Simulation summary

| Formula | Space group | Functional | Result |
|---|---|---|---|
| orthorhombic GaZnCu2 | Pmmn | r2SCAN | elastic constant (C44) 56.5 GPa; elastic constant (C55) 51.1 GPa; elastic constant (C66) 72.7 GPa |
| NaLi2MnO4 | Pmn21 | HSE06 | sizes of the largest moments within atomic spheres (Mn) 1.60 μB |